third intermediate in the aqueous cleavage of the Si-Si bond of SiF3-SiH(SiH3)2 (a cluster model of silicon) by F⁻, 3 further explicit waters, etchant at 1 mol/L, associative path; at this point: with the bond broken and a new group on the center by ωB97M-V/SMD//B3LYP-D4 → intrinsic atomic orbital partial charge on the central silicon atom 2.08 e, IAO-derived partial atomic charge on the Si being displaced -0.42 e, Wiberg index of the Si–O bond just formed 0.59
the second intermediate in the aqueous cleavage of the Si-Si bond of SiH2(SiH3)-SiH3 (a cluster model of silicon) by F⁻, 2 further explicit waters, etchant at 1 mol/L, associative path; at this point: with the bond broken and a new group on the center by ωB97M-V/SMD//B3LYP-D4 → intrinsic atomic orbital partial charge on the central silicon atom 0.89 e, IAO-derived partial atomic charge on the Si being displaced -0.30 e, Wiberg index of the Si–F bond just formed 0.54
second intermediate in the aqueous cleavage of the Si-Si bond of SiF2-Si on an edge of a ten-atom cage cut from silicon and capped with H, as on a (100) face (a cluster model of silicon) by OH⁻ with N(CH3)4⁺, 3 further explicit waters, etchant at 1 mol/L, its parts already together, associative path; at this point: with the bond broken and a new group on the center by ωB97M-V/SMD//B3LYP-D4 → intrinsic atomic orbital partial charge on the central silicon atom 1.64 e, IAO-derived partial atomic charge on the Si being displaced -0.39 e, Wiberg index of the Si–O bond just formed 0.79
third transition state, HF2⁻(aq) cleavage of Si-Si in Si(SiH3)(OH)2-SiH3 (cluster model of Si), 2 further explicit waters, etchant at 1 mol/L, associative path; at this point: 3 H transfers by ωB97M-V/SMD//B3LYP-D4 → intrinsic atomic orbital partial charge on the central silicon atom 1.57 e, IAO-derived partial atomic charge on the Si being displaced -0.10 e